Computed values

compound, space group, system, functional, remark, isotropic ⁷³Ge hyperfine coupling a [MHz], axial ⁷³Ge hyperfine coupling b (A∥ = a + 2b) [MHz]
α-quartz germanium(IV) oxide, -, "vacancy on the Ge sublattice, charge -3, spin 1/2, about C1 symmetry, nucleus: Ge with 4 O at 1.73 to 1.74 Å, 4.46 Å from the atom with the most spin", r2SCAN on HSE06 geometries, this charge is never the stable one; the isotropic part lacks core polarization, 1.13, 0.04
zinc-blende Si₀.₅Ge₀.₅, "F4̄3m, #216", "N-on-Si substitution, an ordered alloy, charge 0, spin 1/2, about Td symmetry, nucleus: Ge with 4 Si at 2.40 to 2.41 Å, 8.05 Å from the atom with the most spin, mean of 12 alike", HSE06, "rough, as it's sensitive to the k-mesh; the isotropic part lacks core polarization", -4.28, -0.10
diamond-cubic germanium, "Fd3̄m, #227", "vacancy, at the measured lattice, charge -1, spin 1/2, about Cs symmetry, nucleus: Ge with 3 Ge at 2.49 Å, with the most spin", r2SCAN on HSE06 geometries, "probably depends on the cell's size; sensitive to the k-mesh; rough, as it's sensitive to the k-mesh; the isotropic part lacks core polarization", -154, -12.3